Calculations on gaseous MnBr(CO)3 (name: bromotricarbonylmanganese) with B2GP-PLYP-D3(BJ)//ωB97X-D3(BJ) (remark: not checked against measurements) yield an AIE of 7.68 eV.
With rev-vdW-DF2, we obtain for a parallel bilayer of ZrS2 on H-MoTe2 sliding from AbA BcA to AbA CaB stacking (sites lettered from the bottom, anions in capitals, strained to a common lattice) (remark: not checked against measurements; rough, as the gap is nearly or fully closed; sensitive to the choice of valence shells) an interlayer binding energy (in AbA BcA stacking) of 22.87 meV/Å², a sliding barrier (out of AbA BcA stacking) of 37.85 meV per unit cell, a sliding barrier per area (out of AbA BcA stacking) of 3.400 meV/Å², a sliding energy barrier from AbA CaB stacking of 2.17 meV per unit cell and a peak interlayer shear stress (out of AbA BcA stacking) of 599 MPa.
With ωB97X-D3(BJ), we obtain for gaseous SiMe3(OAc)⁻ (doublet, anion of: (acetato)trimethylsilane) (remark: the ion is at best metastable) a Hirshfeld partial charge on silicon of 0.37 e, a least positive Hirshfeld charge on one methyl ligand of -0.25 e, a maximum Hirshfeld charge on a single methyl ligand of -0.19 e, a Hirshfeld charge on the acetato ligand of -0.74 e, a net Hirshfeld spin population at the Si site of 0.03 and a Hirshfeld ρ_s per Me ligand of 0.
With r²SCAN+rVV10, we obtain for wurtzite MgO with 5 Be for Mg in 16 formula units (lowest arrangement found, stress-free, space group P1) (remark: not checked against measurements; the wurtzite cell's phonons weren't tested) a mean bond distance around Mg of 2.005 Å, an effective CN of Mg atoms of 4.5, a mean bond distance around Be of 1.659 Å and an effective CN of Be atoms of 3.7.
With r²SCAN+rVV10//rev-vdW-DF2, we obtain for tungsten (110) substrate carrying an adsorbed layer of atomic chlorine (1.14 nm² cell) (remark: at best metastable in rev-vdW-DF2; lies above a mixture of thinner and denser layers in rev-vdW-DF2) a ΔE_f per adsorbate at 13.2 nm^-2 vs. Cl2(g), mean of -2.02 eV.
With PBEsol on HSE06 geometries, we obtain for a vacancy of Hf in HfSiO4 (I41/amd) (charge +1, spin 1/2, about C1 symmetry, nucleus: Si with 4 O at 1.62 to 1.63 Å, 3.43 Å from the atom with the most spin) (remark: the state is in doubt) an atomic spin population (Voronoi partitioning) of 0.000 electrons.
Calculations on the reaction AsH3(g) → AsH2* + H* (dissociative adsorption) at the two atoms of one dimer (bare Ge and bare Ge) on clean Ge(001)-(2×1) surface (2.56 nm² cell) with transition-state theory on rev-vdW-DF2//r²SCAN+rVV10 (remark: r2SCAN+rVV10 missed its lab check on barriers) yield a log10 of the number of barrier crossings per second per free site from the gas at 1 Torr, 300 °C of 1.2, a log10 of the number of barrier crossings per second per free site from the gas at 1 Torr, 400 °C of 1.4, a log10 of the number of barrier crossings per second per free site from the gas at 1 Torr, 500 °C of 1.5, a lg(k/s⁻¹), adsorbed state → TS, at 300 °C of 6.7, a lg(k/s⁻¹), adsorbed state → TS, at 400 °C of 7.5 and a lg(k/s⁻¹), adsorbed state → TS, at 500 °C of 8.2.
Calculations on the reaction Ru(tmm)(CO)3 → Ru(tmm)(CO)3* (between the inhibitors; Ru(tmm)(CO)3 = tricarbonyl(trimethylenemethane)ruthenium) at a full inhibitor layer of butylamine (bound by BuNH2 → C4H10N* + ½ H2; 2.5 per nm²) on clean ruthenium (0001) surface (1.57 nm² cell, gas at 10 Pa) with transition-state theory on r²SCAN+rVV10 (remark: not checked against measurements; from a constrained structure, not a true saddle; the inhibitors move aside, over an unknown barrier; the top may be a constrained point on the way into the layer; with estimated vibrations) yield a log10 of the net rate per site in s⁻¹ at 150 °C, for this reaction in the absence of competing ones of -4.2, a log10 of the net rate per site in s⁻¹ at 250 °C, for this reaction in the absence of competing ones of -3.6 and a log10 of the net rate per site in s⁻¹ at 350 °C, for this reaction in the absence of competing ones of -3.1.
Calculations on the surface reaction MoO2Br2_ads → MoO2Br_ads + Br_ads on single-crystal Mo(111) with harmonic transition-state theory on rev-vdW-DF2 (remark: this method missed its lab check on barriers; the barrier may be too low, as DFT didn't follow the whole path; it probably has a faster way to split) yield a log10 of the rate constant of the forward reaction in s⁻¹ at 200 °C of 11.7, a log10 of the rate constant of the forward reaction in s⁻¹ at 300 °C of 11.8, a log10 of the rate constant of the forward reaction in s⁻¹ at 400 °C of 11.9, a base-10 logarithm of the per-site reverse rate constant in s⁻¹ at 300 °C and unit coverages of 6.3 and a log10 of the fraction of gas-phase collisions with the surface that lead to reaction at 300 °C of 0.0.
With HSE06 on r²SCAN geometries, we obtain for an In atom (bonded to 6 O; 3.58 Å from the defect) at interstitial H (charge -1; as H on metal; nearest metals In at 1.8 Å, Zn at 2.3 Å, Zn at 2.6 Å, Zn at 2.7 Å and In at 3.2 Å) in amorphous In-Zn oxide (In:Zn = 1:1) (remark: such values missed their lab check, which had only other elements; a learned potential made the glass; usually not the lowest form at this charge) a ¹¹⁵In C_Q of 126 MHz.
With r²SCAN+rVV10, we obtain for the band of the bend of OH bonded to two Al (the 2nd highest in wavenumber of 3 such; one mode per cell) at the reacting site before the step O-H* + HfCl4 → O-HfCl3* + HCl on hydroxylated α-Al2O3(0001) surface with 15.3 bridging OH groups per nm² (1.4 nm² cell) (remark: such values missed their lab check in r2SCAN+rVV10; less sure, as it couples to atoms that were held) a vibrational frequency in the harmonic approximation of 811 cm⁻¹ and a harmonic wavenumber after deuteration (H → D) of 641 cm⁻¹.
Calculations on an O atom (bonded to 3 In; to 4 In without the defect; 3.79 Å from the defect) at an O vacancy (charge +2; the missing O was bonded to 2 In and 2 Zn; nearest metals Zn at 2.0 Å, In at 2.4 Å, In at 2.4 Å, Zn at 3.0 Å and Ga at 3.4 Å) in amorphous In-Ga-Zn-O (In:Ga:Zn = 1:1:2) with r2SCAN (remark: not checked against measurements; a learned potential made the glass; includes a lasting rearrangement of the glass; without the cell's charged background, about 0.2 eV higher per unit of positive charge; with the core hole its sign may differ) yield an initial-state ΔBE(O 1s) vs. the O mean in the defect-free film of 0.04 eV and an initial-state O 1s core-level binding energy shift relative to the same atom in the defect-free structure of -0.09 eV.
With HSE06 (relaxed in HSE06) + transition-state theory with r²SCAN prefactors, we obtain for H interstitial in 3:1:1 (In:Ga:Zn) amorphous In-Ga-Zn oxide (168-atom sample no. 3) (remark: a learned potential made the glass; the activation energy is too high, to judge by measurements; corrected for the glass's own relaxation) a log10 of the defect diffusion coefficient in cm²/s for charge state +1 at 100 °C of -17.4, a log10 of the defect diffusion coefficient in cm²/s for charge state +1 at 200 °C of -13.9, a log10 of the defect diffusion coefficient in cm²/s for charge state +1 at 300 °C of -11.7 and a log10 of the defect diffusion coefficient in cm²/s for charge state +1 at 400 °C of -10.2.
Calculations on an O atom (bonded to 2 Ga and 2 Zn; 2.88 Å from the defect) at an O vacancy holding one H (charge -1; as H on metal; the missing O was bonded to 2 Ga and 1 Zn; nearest metals Ga at 1.4 Å, Zn at 1.5 Å, Ga at 2.1 Å, Zn at 3.1 Å and Ga at 3.3 Å) in amorphous Ga-Zn-O with Ga:Zn = 2:1 with LAK on r²SCAN geometries (remark: such values missed their lab check; a learned potential made the glass; metals trap two of the electrons, and in HSE06 such forms are almost never as stable as charge +1) yield a ¹⁷O NMR quadrupolar coupling parameter C_Q of 3.20 MHz.
With r2SCAN, we obtain for a platinum dopant on a silicon site (Pt(Si)) in beta-silicon nitride (net spin 0 μB at charge -2 and 1 μB at charge -3) (remark: the spin is unsure; such values missed their lab check) a Franck–Condon relaxation energy in charge state -2 after a vertical transition from charge state -3 of 1.08 eV and a Franck–Condon relaxation energy in charge state -3 after a vertical transition from charge state -2 of 1.22 eV.
With r²SCAN+rVV10, we obtain for a gain peak (mostly the antisymmetric deformation of CH3 bonded to O) in the infrared difference spectrum (after less before, reacting groups only, field normal to the surface, 20 cm-1 line width) of the step O-H* + SiPh(OMe)3 → O-SiPh(OMe)2* + MeOH on OH-terminated α-cristobalite SiO2(101) with 4.9 single Si-OH groups per nm² (1.6 nm² cell) (remark: such values missed their lab check in r2SCAN+rVV10; the product may have lower forms) a vibrational frequency in the harmonic approximation of 1480 cm⁻¹.
Calculations on the gas-phase reaction SnCl4(NH2Me) → SnCl4 + MeNH2 with CCSD(T)//PBE0-D3(BJ) (remark: not checked against measurements) yield an enthalpy of bond dissociation at 298 K of 76.2 kJ/mol.
With r²SCAN+rVV10, we obtain for antipolar ZrO2 (orthorhombic, Pbca, No. 61) with an overall Ce cation-site occupancy of 6.25% and dopants filling consecutive cation planes in sequence parallel to the polar phase's ac plane (stress-free, Zr30Ce2O64 cell) a shortest pseudocubic lattice parameter of 5.061 Å, an intermediate pseudo-cubic cell parameter of 5.106 Å and a length of the longest pseudocubic cell edge of 5.279 Å.
Calculations on an O atom (bonded to 3 In and 1 Zn; 2.45 Å from the defect) at interstitial H (charge -1; as a hydroxyl; nearest metals Zn at 2.2 Å, In at 2.4 Å, In at 2.6 Å, Ga at 2.7 Å and Zn at 3.2 Å) in amorphous In-Ga-Zn-O (In:Ga:Zn = 4:1:1) with LAK on r²SCAN geometries (remark: such values missed their lab check; a learned potential made the glass; the structure isn't a minimum in HSE06; metals trap two of the electrons, and in HSE06 such forms are almost never as stable as charge +1; includes a lasting rearrangement of the glass) yield a ¹⁷O NMR quadrupolar coupling parameter C_Q of -1.40 MHz.
Calculations on the gas-phase reaction Al(dmap)Cl2 → Al(CH3)Cl2 + CH3N(CH3)CH2CHO (dmap: 1-dimethylamino-2-propoxide) with transition-state theory on ωB97M(2)//PBE0-D3(BJ) with Lindemann falloff (remark: the same calculation in ωB97M-V missed its lab check on main-group rates; the saddle lies below the separated products) yield a log10 of the rate constant in s⁻¹ at 300 °C in 100 Pa of N2 of -13.4.
Calculations on the reaction Ir(CH2CHCH2)2* → Ir(CH2CHCH2)* + CH2CHCH2* on Ir(211) with harmonic transition-state theory on r²SCAN+rVV10//rev-vdW-DF2 (remark: the same calculation in rev-vdW-DF2 missed its lab check on barriers) yield a log10 of the rate constant of the forward reaction in s⁻¹ at 200 °C of 11.1, a log10 of the rate constant of the forward reaction in s⁻¹ at 300 °C of 11.4, a log10 of the rate constant of the forward reaction in s⁻¹ at 400 °C of 11.6 and a base-10 logarithm of the per-site reverse rate constant in s⁻¹ at 300 °C and unit coverages of 4.5.
With r²SCAN-D4/SMD//B3LYP-D4 with 12 explicit outer waters, we obtain for the aqueous half-reaction [IrCl3(H2O)3]⁺ + e⁻ ⇌ [IrCl3(H2O)3] (remark: the method's mean absolute error on like measurements is 0.30 V) an E°_red (vs. SHE) of 1.18 V.
With r²SCAN+rVV10, we obtain for the reaction Ge2H6(g) → GeH3* + GeH3* (dissociative adsorption; GeH3 goes to the Si atom and GeH3 to the Ge atom) at the two atoms of one dimer (bare Si and bare Ge) on otherwise H-terminated Si(001)-(2×1) (2.36 nm² cell) (remark: this method missed its lab check on barriers; a lower path may exist) an E_a from the adsorbed state of 0.74 eV, a transition-state energy relative to the separated reactants of 0.19 eV and an overall energy barrier (largest rise from any state to a later one) of 0.74 eV.
With r2SCAN, we obtain for an O atom (bonded to 1 In, 1 Ga and 1 Zn; 2.48 Å from the defect) at an O vacancy holding two H (charge +2; as one H on metal and a hydroxyl; the missing O was bonded to 2 In, 1 Ga and 1 Zn; nearest metals Zn at 2.0 Å, Ga at 2.1 Å, In at 2.6 Å, In at 2.7 Å and Ga at 3.3 Å) in low-density amorphous structure of InGaZnO4 at 4.75 grams per cubic centimetre (remark: such values missed their lab check; a learned potential made the glass; the sign means little, as η is near 1) a ¹⁷O NMR quadrupolar coupling parameter C_Q of 4.55 MHz and a quadrupolar asymmetry parameter η_Q of 0.92.